formula	system	functional	remark	result
amorphous HfO2 with 6.7 OH/nm²	reaction O-H* + Hf(NEtMe)4 → O-Hf(NEtMe)3* + HNEtMe (Hf(NEtMe)4 = tetrakis(ethylmethylamido)hafnium), lateral cell area 1.19 nm², under 10 Pa of gas	transition-state theory on optB88-vdW//r²SCAN+rVV10	r2SCAN+rVV10 missed its lab check on sticking probabilities; an upper limit; one patch of a glass that a learned potential made	log10 of the fraction of impinging molecules that react at 250 °C 0.0
bare TiN(100)	reaction [C6H6N]* + WOCl4 → Cl* + [C6H6N]WOCl3 at a full inhibitor layer of aniline (bound by aniline → C6H6N* + ½ H2; 4.5 per nm²), 1.78 nm² cell, gas at 10 Pa	transition-state theory on r²SCAN+rVV10	not checked against measurements; from a constrained structure, not a true saddle; the top may be a constrained point on the way into the layer; with estimated vibrations	log10 of the fraction of impinging molecules that react at 400 °C -10.6
Mo(110) (clean surface)	reaction MoCl5 → MoCl4* + Cl* at a full inhibitor layer of pinacolborane (bound by HBpin → BC6H12O2* + ½ H2; 2.6 per nm²), lateral cell area 1.54 nm², under 10 Pa of gas	transition-state theory on optB88-vdW//r²SCAN+rVV10	not checked against measurements; each molecule is taken to wait as the bound ion; from a constrained structure, not a true saddle; the top may be a constrained point on the way into the layer; with estimated vibrations	log10 of the fraction of impinging molecules that react at 400 °C -4.3
Ru(0001) (clean surface)	reaction MoOCl4 → MoOCl3* + Cl*, lateral cell area 1.01 nm², under 10 Pa of gas	transition-state theory on optB88-vdW//r²SCAN+rVV10	r2SCAN+rVV10 missed its lab check on sticking probabilities; a lower, reacted state exists; an upper limit; no saddle was found	log10 of the fraction of impinging molecules that react at 250 °C 0.0
amorphous SiO2 with 4.1 OH/nm²	reaction C8H18O3P* + H2O → OctPO3H2 + OH* at a full inhibitor layer of octylphosphonic acid (bound by OctPO3H2 + OH* → PC8H18O3* + H2O; 4.1 per nm²), lateral cell area 1.45 nm², under 10 Pa of gas	transition-state theory on HSE06-D3(BJ)//r²SCAN+rVV10	r2SCAN+rVV10 missed its lab check on layers' densities and losses; a higher saddle may lie on the way; no saddle was found; one patch of a glass that a learned potential made; the reference surface relaxed to a lower form; the slab has a lower form	log10 of the fraction of impinging molecules that react at 250 °C -5.6
amorphous MoO3 with 4.1 OH per nm² (a model of molybdenum's native oxide)	reaction O-H* + MoCl5 → O-MoCl4* + HCl at a full inhibitor layer of acetic acid (bound by AcOH + OH* → C2H3O2* + H2O; 4.1 per nm²), less one molecule per cell,, 1.46 nm² cell, gas at 10 Pa	transition-state theory on rev-vdW-DF2//r²SCAN+rVV10	not checked against measurements; a structure isn't fully relaxed; from a constrained structure, not a true saddle; one patch of a glass that a learned potential made; the products lie above the transition state; the reference layer relaxed to a lower form; with estimated vibrations	log10 of the fraction of impinging molecules that react at 400 °C -2.1
amorphous Al2O3 with 7.2 OH/nm²	reaction [C4H10O3P]* + Mo(PhEt)2 → [C4H10O3P]Mo(PhEt)* + PhEt (Mo(PhEt)2 = bis(ethylbenzene)molybdenum) at a full inhibitor layer of butylphosphonic acid (bound by BuPO3H2 + OH* → PC4H10O3* + H2O; 5.4 per nm²), less one molecule per cell,, lateral cell area 1.11 nm², under 10 Pa of gas	transition-state theory on optB88-vdW//r²SCAN+rVV10	not checked against measurements; from a constrained structure, not a true saddle; one patch of a glass that a learned potential made; the products lie above the transition state; the reference layer relaxed to a lower form; the slab has a lower form; with estimated vibrations	log10 of the fraction of impinging molecules that react at 250 °C -19.9
W(110) (clean surface)	reaction Mo(C6H6)2 → C12H11Mo* + H* (by C-H scission) at a full inhibitor layer of butanethiol (bound by BuSH → C4H9S* + ½ H2; 6.1 per nm²), less one molecule per cell,, lateral cell area 1.48 nm², under 10 Pa of gas	transition-state theory on rev-vdW-DF2//r²SCAN+rVV10	not checked against measurements; a structure isn't fully relaxed; from a constrained structure, not a true saddle; the inhibitors move aside, over an unknown barrier; the reference layer relaxed to a lower form; the top may be a constrained point on the way into the layer; with estimated vibrations	log10 of the fraction of impinging molecules that react at 250 °C -17.2
bare RuO2(110) slab	reaction Hf(NMe2)4 → Hf(NMe2)3* + NMe2* (Hf(NMe2)4 = tetrakis(dimethylamido)hafnium), lateral cell area 1.18 nm², under 10 Pa of gas	transition-state theory on rev-vdW-DF2//r²SCAN+rVV10	this method missed its lab check on sticking probabilities; an upper limit; its electronic state is in doubt; no saddle was found; r2SCAN+rVV10's magnetism here may be an artefact	log10 of the fraction of impinging molecules that react at 250 °C 0.0
hydroxylated monoclinic ZrO2(-111), with 4.5 bridging OH per nm²	reaction [C2H5O]* + MoCl5 → Cl* + [C2H5O]MoCl4 at a full inhibitor layer of ethanol (bound by EtOH + OH* → C2H5O* + H2O; 4.5 per nm²), less one molecule per cell,, 1.33 nm² cell, gas at 10 Pa	transition-state theory on HSE06-D3(BJ)//r²SCAN+rVV10	not checked against measurements; no saddle was found; the products lie above the transition state; with estimated vibrations	log10 of the fraction of impinging molecules that react at 400 °C 0.0